Q: What does r²SCAN give for Ca$_3$HfZrO$_7$ (P2$_1$, No. 4)?
A: The net magnetization is 0.00 μB per atom.

Task: estimate the r²SCAN result for CaNiAs2 (Cmcm).
Answer: net magnetization 0.00 μB per atom

Q: What does r²SCAN+U give for ordered Cs$_{0.5}$Li$_{0.5}$Ni$_6$SbO$_9$ (C2/m, No. 12)?
A: The net magnetization is 0.00 μB per atom.

Task: estimate the HSE result for Ba$_{12}$Sr$_4$Ca$_7$Mo$_8$O$_{45}$(BO$_3$) (Cm, No. 8) (remark: the magnetic order is undecided).
Answer: net magnetization 0.01 μB per atom

Task: estimate the r²SCAN+rVV10 result for CsCl-type RbF.
Answer: net magnetization 0.00 μB per atom

Task: estimate the r²SCAN+rVV10 result for NaTa$_2$Sb (P4/nmm, No. 129).
Answer: net magnetization 0.00 μB per atom

Task: estimate the DFT-LDA result for Ti$_3$Si$_2$ (P6$_3$mc, No. 186).
Answer: net magnetization 0.00 μB per atom

Q: What does r²SCAN give for Na$_3$MnO$_4$ (Pmn2$_1$, No. 31) (remark: the magnetic order is undecided)?
A: The net magnetization is 0.25 μB per atom.